When IrCo₂Ag(112̄0) surface (R3̄m) (t_film = 6.6 Å) is calculated with vdW-DF-cx, the net magnetization is 0.87 μB per atom.
When α-Co(0001) surface (P6₃/mmc) (t_film = 17.9 Å) is calculated with DFT-LDA, the net magnetization is 1.56 μB per atom.
We ran r²SCAN on RuRh₃Co₂(112̄0) surface (P3m1) (t_film = 7.9 Å) and found that its net magnetization is 0.89 μB per atom.
When the (311) surface of L12 FePd3 (Pm-3m) (6.9 Å film) is calculated with HSE (remark: doubtful: the cells may be in different spin or electronic states, so their differences needn't come from the stated change), the net magnetization is 1.11 μB per atom.